Calculated properties

Task: estimate the PBE0-D3(BJ)/SMD//B3LYP-D4 result for Si–N bond cleavage in the silicon oxynitride cluster model Si(NHSiH3)(OSiH3)(OH)-NHSiH3 by OH⁻ in aqueous solution (3 additional explicit H₂O, etchant at 1 mol L⁻¹, associative reaction path) (remark: this method missed its lab check; in ωB97M-V/SMD it lies below a neighboring minimum, so is no barrier from that side).
Answer: Gibbs free energy of TS3 (Si-N bond cleavage) relative to the separated reactants at 25 °C 36.9 kJ mol⁻¹